{"formula": "(100)-oriented Pr2MgNi2 surface", "sg": "P4/mbm, tetragonal", "case": "spin-restricted", "xc": "r2SCAN", "work function [eV]": 3.2}
{"formula": "SrPd2P2", "sg": "I4/mmm", "case": "(110) surface", "xc": "PBE", "work function [eV]": 3.4}
{"formula": "(110)-oriented NaHf4PtPb2 surface", "sg": "I4/mcm, tetragonal", "xc": "r2SCAN", "work function [eV]": 3.7}
{"formula": "(100)-oriented CaThGe3 surface", "sg": "Pmma, orthorhombic", "case": "alt. termination", "xc": "r2SCAN", "work function [eV]": 2.2}
{"formula": "BaW2P2", "sg": "I4/mmm", "case": "(001) surface", "xc": "PBE", "work function [eV]": 1.7}
{"formula": "(116)-oriented BaGa2Si2 surface", "sg": "I4/mmm, tetragonal", "xc": "r2SCAN", "work function [eV]": 3.4}
{"formula": "Th2VN3", "sg": "Immm", "case": "(011) surface", "xc": "r2SCAN", "work function [eV]": 2.9}
{"formula": "(0001)-oriented BaThAu4 surface", "sg": "P6/mmm, hexagonal", "xc": "r2SCAN+rVV10", "work function [eV]": 1.9}
{"formula": "(10-10)-oriented NiAs-type TiS surface", "xc": "PBE", "work function [eV]": 4.0}
{"formula": "Y2NiRu", "sg": "Fm-3m", "case": "(111) surface", "xc": "r2SCAN", "work function [eV]": 3.1}
{"formula": "(001)-oriented CaHf3Pd2 surface", "sg": "P4/mmm, tetragonal", "xc": "r2SCAN", "work function [eV]": 1.9}
{"formula": "(110)-oriented Re5Si3 surface", "sg": "I4/mcm, tetragonal", "xc": "r2SCAN", "work function [eV]": 5.0}